Simulation summary

CuMgO₂ (I4₁/amd, No. 141) was studied in r²SCAN, where its nearest neighbours (Cu–O) equals 2.01 Å and its nearest neighbours (Mg–O) equals 2.01 Å.
In₃SnI₅ (C2/c, No. 15) was studied in r²SCAN+rVV10, where its nearest neighbours (Sn–I) equals 3.04 Å and its nearest neighbours (In–I) equals 3.31 Å.
Within r²SCAN, K2PO3F (Pnma) is found to have a nearest neighbours (P–O) of 1.51 Å, a nearest neighbours (P–F) of 1.64 Å, a nearest neighbours (K–F) of 2.66 Å and a nearest neighbours (K–O) of 2.67 Å.
Within r²SCAN+rVV10, MgBr₂·4H₂O (P2₁/c, No. 14) is found to have a nearest neighbours (O–H) of 0.97 Å, a nearest neighbours (Mg–O) of 2.03 Å and a nearest neighbours (H–Br) of 2.32 Å.
Within r²SCAN, Ce₅Th₃N₈ (R3̄m, No. 166) is found to have a nearest neighbours (Th–N) of 2.54 Å and a nearest neighbours (Ce–N) of 2.57 Å.
Within r²SCAN, Ni6SnSb (P4/mmm) is found to have a nearest neighbours (Ni–Ni) of 2.60 Å, a nearest neighbours (Ni–Sb) of 2.60 Å and a nearest neighbours (Ni–Sn) of 2.61 Å.
Co₇Ga (Fm3̄m, No. 225) was studied in r²SCAN, where its nearest neighbours (Co–Co) equals 2.51 Å and its nearest neighbours (Co–Ga) equals 2.51 Å.
Within r²SCAN+rVV10, LiAgSn2Br6 (R3) is found to have a nearest neighbours (Li–Br) of 2.66 Å, a nearest neighbours (Ag–Br) of 2.77 Å and a nearest neighbours (Sn–Br) of 2.83 Å.
Within r²SCAN+rVV10, C17H17BrClNO3 (P-1) is found to have a nearest neighbours (H–O) of 0.97 Å, a nearest neighbours (H–N) of 1.01 Å, a nearest neighbours (C–H) of 1.08 Å, a nearest neighbours (C–O) of 1.21 Å, a nearest neighbours (C–C) of 1.38 Å and a nearest neighbours (C–N) of 1.38 Å.
Within r²SCAN+rVV10, CeHCl₅ (C2/c, No. 15) is found to have a nearest neighbours (H–Cl) of 1.56 Å and a nearest neighbours (Ce–Cl) of 2.50 Å.
SrTiOsO₆ (C2, No. 5) was studied in r²SCAN, where its nearest neighbours (Os–O) equals 1.83 Å, its nearest neighbours (Ti–O) equals 1.85 Å and its nearest neighbours (Sr–O) equals 2.49 Å.
Within r²SCAN, SrPb₂NpO₆ (R3, No. 146) is found to have a nearest neighbours (Np–O) of 2.07 Å, a nearest neighbours (Sr–O) of 2.43 Å and a nearest neighbours (Pb–O) of 2.53 Å.
Within r²SCAN, MgSc₂S₃ (P3̄m1, No. 164) is found to have a nearest neighbours (Sc–S) of 2.54 Å and a nearest neighbours (Mg–S) of 2.60 Å.
Within r²SCAN+rVV10, NbVS₄ (Pm, No. 6) is found to have a nearest neighbours (V–S) of 2.39 Å and a nearest neighbours (Nb–S) of 2.44 Å.
Within r²SCAN+rVV10, Fr₄AtBr₃ (Cmmm, No. 65) is found to have a nearest neighbours (Fr–Br) of 3.64 Å and a nearest neighbours (Fr–At) of 3.88 Å.
Within r²SCAN, Ni₃Pd₂Pt₆ (P1̄, No. 2) is found to have a nearest neighbours (Ni–Pd) of 2.65 Å, a nearest neighbours (Pt–Pt) of 2.66 Å and a nearest neighbours (Ni–Pt) of 2.67 Å.